Simulation summary

## MnNi2PtN in P4/mmm
DFT-r2SCAN results
bulk elastic modulus: 209 GPa

## chromic chloride in C2/m
r2SCAN+U+rVV10 results
bulk elastic modulus: 24 GPa

## Pt2Ge3 in P2_1/m
DFT-r2SCAN results
bulk elastic modulus: 121 GPa

## TiPdGe in Pnma
DFT-r2SCAN results
bulk elastic modulus: 165 GPa

## SrCa2Ge4 in Immm
DFT-r2SCAN results
bulk elastic modulus: 48 GPa

## Ni3CuN in Pm-3m
DFT-r2SCAN results
bulk elastic modulus: 219 GPa

## Sr3Zr2Nb2O12 in R-3m
DFT-r2SCAN results
bulk elastic modulus: 180 GPa

## Hf3PdPt2ZnIn2 in Amm2
DFT-r2SCAN results
bulk elastic modulus: 153 GPa

## YMg4Rh5 in P4/mmm
DFT-r2SCAN results
bulk elastic modulus: 123 GPa

## CaPd2Ge2 in I4/mmm
DFT-r2SCAN results
bulk elastic modulus: 97 GPa

## Ca3Zn3Ga in C2/m
DFT-r2SCAN results
bulk elastic modulus: 42 GPa

## Pd4Ga3Al in R3
DFT-r2SCAN results
bulk elastic modulus: 154 GPa